{"compound": "CH3C(CH2)OH on the (100) surface of iridium", "method": "r²SCAN+rVV10//rev-vdW-DF2", "remark": "the same calculation in rev-vdW-DF2 missed its lab check on binding energies", "adsorption Gibbs free energy ΔG_ads(T, p) at T = 200 °C and p = 10 Pa, harmonic approximation [eV]": -0.76, "adsorption Gibbs free energy ΔG_ads(T, p) at T = 300 °C and p = 10 Pa, harmonic approximation [eV]": -0.48, "adsorption Gibbs free energy ΔG_ads(T, p) at T = 400 °C and p = 10 Pa, harmonic approximation [eV]": -0.20}
{"compound": "NiCl2 adsorbed on the Al-terminated NiAl(100) surface", "method": "r²SCAN+rVV10//rev-vdW-DF2", "remark": "the same calculation in rev-vdW-DF2 missed its lab check on binding energies", "adsorption Gibbs free energy ΔG_ads(T, p) at T = 200 °C and p = 10 Pa, harmonic approximation [eV]": -4.05, "adsorption Gibbs free energy ΔG_ads(T, p) at T = 300 °C and p = 10 Pa, harmonic approximation [eV]": -3.79, "adsorption Gibbs free energy ΔG_ads(T, p) at T = 400 °C and p = 10 Pa, harmonic approximation [eV]": -3.52}
{"compound": "TiCl3 adsorbed on Si/Ti-terminated Ti5Si3(0001)", "method": "RPBE//rev-vdW-DF2", "remark": "the same calculation in rev-vdW-DF2 missed its lab check on binding energies; the program warned about an electronic state", "adsorption Gibbs free energy ΔG_ads(T, p) at T = 200 °C and p = 10 Pa, harmonic approximation [eV]": -1.53, "adsorption Gibbs free energy ΔG_ads(T, p) at T = 300 °C and p = 10 Pa, harmonic approximation [eV]": -1.25, "adsorption Gibbs free energy ΔG_ads(T, p) at T = 400 °C and p = 10 Pa, harmonic approximation [eV]": -0.98}
{"compound": "adsorbed CH3N(CH3)CH2CH2NCH2 on Co/Si-terminated CoSi2(110)", "method": "RPBE//rev-vdW-DF2", "remark": "the same calculation in rev-vdW-DF2 missed its lab check on binding energies", "adsorption Gibbs free energy ΔG_ads(T, p) at T = 200 °C and p = 10 Pa, harmonic approximation [eV]": 0.63, "adsorption Gibbs free energy ΔG_ads(T, p) at T = 300 °C and p = 10 Pa, harmonic approximation [eV]": 0.96, "adsorption Gibbs free energy ΔG_ads(T, p) at T = 400 °C and p = 10 Pa, harmonic approximation [eV]": 1.28}
{"compound": "CH3CHCHN(CH3)CH3 adsorbed on the Al-terminated Ni2Al3(10-11) surface", "method": "RPBE//rev-vdW-DF2", "remark": "the same calculation in rev-vdW-DF2 missed its lab check on binding energies", "adsorption Gibbs free energy ΔG_ads(T, p) at T = 200 °C and p = 10 Pa, harmonic approximation [eV]": 0.57, "adsorption Gibbs free energy ΔG_ads(T, p) at T = 300 °C and p = 10 Pa, harmonic approximation [eV]": 0.88, "adsorption Gibbs free energy ΔG_ads(T, p) at T = 400 °C and p = 10 Pa, harmonic approximation [eV]": 1.19}
{"compound": "adsorbed AlHF2 on Al/Ru-terminated RuAl(110)", "method": "optB88-vdW//rev-vdW-DF2", "remark": "the same calculation in rev-vdW-DF2 missed its lab check on binding energies", "adsorption Gibbs free energy ΔG_ads(T, p) at T = 200 °C and p = 10 Pa, harmonic approximation [eV]": -1.37, "adsorption Gibbs free energy ΔG_ads(T, p) at T = 300 °C and p = 10 Pa, harmonic approximation [eV]": -1.11, "adsorption Gibbs free energy ΔG_ads(T, p) at T = 400 °C and p = 10 Pa, harmonic approximation [eV]": -0.86}
{"compound": "Al(iPr-amd)(CH3)2 adsorbed on Co(0001)", "system": "iPr-amd: N,N'-diisopropylacetamidinate", "method": "rev-vdW-DF2", "remark": "this method missed its lab check on binding energies; some starts fell apart, so it may be short-lived", "adsorption Gibbs free energy ΔG_ads(T, p) at T = 200 °C and p = 10 Pa, harmonic approximation [eV]": 0.35, "adsorption Gibbs free energy ΔG_ads(T, p) at T = 300 °C and p = 10 Pa, harmonic approximation [eV]": 0.64, "adsorption Gibbs free energy ΔG_ads(T, p) at T = 400 °C and p = 10 Pa, harmonic approximation [eV]": 0.94}
{"compound": "surface-bound Al(CH3CH(CH2)CH3)2(Me-amd) on IrAl(110) terminated by both aluminum and iridium atoms", "system": "Me-amd: N,N'-dimethylacetamidinate", "method": "r²SCAN+rVV10//rev-vdW-DF2", "remark": "the same calculation in rev-vdW-DF2 missed its lab check on binding energies", "adsorption Gibbs free energy ΔG_ads(T, p) at T = 400 °C and p = 10 Pa, harmonic approximation [eV]": -0.27}
{"compound": "CH3F adsorbed on Al/Cu-terminated θ-CuAl2(101)", "method": "optB88-vdW//rev-vdW-DF2", "remark": "the same calculation in rev-vdW-DF2 missed its lab check on binding energies", "adsorption Gibbs free energy ΔG_ads(T, p) at T = 200 °C and p = 10 Pa, harmonic approximation [eV]": 0.71, "adsorption Gibbs free energy ΔG_ads(T, p) at T = 300 °C and p = 10 Pa, harmonic approximation [eV]": 0.90, "adsorption Gibbs free energy ΔG_ads(T, p) at T = 400 °C and p = 10 Pa, harmonic approximation [eV]": 1.08}